Computed values

When wurtzite ZnTe in P63mc is calculated with PBEsol, the C33 is 101.1 GPa, the C44 is 19.31 GPa, the ν (Hill average) is 0.303, the polycrystalline P-wave velocity is 3.810 km/s, the speed of sound (shear waves, polycrystal) is 2.027 km/s and the θ_D from the mean sound velocity is 222.2 K. Experiment gives ZnTe (F-43m) a Poisson's ratio of 0.3, a longitudinal speed of sound of 3.8 km/s (298 K) and a Debye temperature of 223 K.

We ran PBEsol on t-ZrO2 and found that its C33 is 311.6 GPa, its C44 is 34.22 GPa, its ν (Hill average) is 0.322, its polycrystalline P-wave velocity is 6.906 km/s, its speed of sound (shear waves, polycrystal) is 3.537 km/s and its θ_D from the mean sound velocity is 528.8 K. Measurements on ZrO2 (P42/nmc) find a Poisson's ratio of 0.31 (tetragonal, TZP ceramic). Measurements on ZrO2 (phase not stated) find a longitudinal speed of sound of 7020 m/s, or 7.02 km/s (ceramic, sample density 5.70 g/cm3) and a transverse speed of sound of 3660 m/s (ceramic, sample density 5.70 g/cm3).

We ran PBEsol on ScInN2 in P3m1 and found that its C33 is 157.6 GPa and its C44 is 48.37 GPa.

We ran PBEsol on NbP in P63/mmc and found that its C33 is 404.1 GPa, its C44 is 225.3 GPa, its ν (Hill average) is 0.257, its polycrystalline P-wave velocity is 7.294 km/s, its speed of sound (shear waves, polycrystal) is 4.173 km/s and its θ_D from the mean sound velocity is 553.5 K.

We ran PBEsol on B4 MgS and found that its C33 is 77.51 GPa and its C44 is 17.67 GPa.

We ran LDA on BN in P-6m2 and found that its C33 is 36.15 GPa and its C44 is 7.23 GPa.

We ran PBEsol on PbSiGe2 in P-4m2 and found that its C33 is 85.33 GPa and its C44 is 37.04 GPa.

When CuPt-ordered Ga2PAs is calculated with PBEsol, the C33 is 159.2 GPa, the C44 is 42.46 GPa, the ν (Hill average) is 0.241, the Vickers hardness (empirical model) is 7.254 GPa, the polycrystalline P-wave velocity is 5.432 km/s and the speed of sound (shear waves, polycrystal) is 3.173 km/s.

When HgMgTe2 in P63mc is calculated with PBE, the C33 is 54.73 GPa, the C44 is 10.15 GPa, the ν (Hill average) is 0.339, the polycrystalline P-wave velocity is 2.994 km/s, the speed of sound (shear waves, polycrystal) is 1.478 km/s and the θ_D from the mean sound velocity is 150.1 K.

We ran PBEsol on Ga3PAs2 in P3m1 and found that its C33 is 154.2 GPa, its C44 is 41.23 GPa, its ν (Hill average) is 0.242, its Vickers hardness (empirical model) is 7.024 GPa, its polycrystalline P-wave velocity is 5.247 km/s and its speed of sound (shear waves, polycrystal) is 3.063 km/s.

We ran PBE on AuCd in P-6m2 and found that its C33 is 155.3 GPa, its C44 is 36.72 GPa, its ν (Hill average) is 0.402, its polycrystalline P-wave velocity is 2.805 km/s, its speed of sound (shear waves, polycrystal) is 1.137 km/s and its θ_D from the mean sound velocity is 141.9 K.

We ran PBEsol on GaYN2 in P3m1 and found that its C33 is 181.8 GPa, its C44 is 30.03 GPa, its ν (Hill average) is 0.368, its polycrystalline P-wave velocity is 5.805 km/s, its speed of sound (shear waves, polycrystal) is 2.656 km/s and its θ_D from the mean sound velocity is 364.5 K.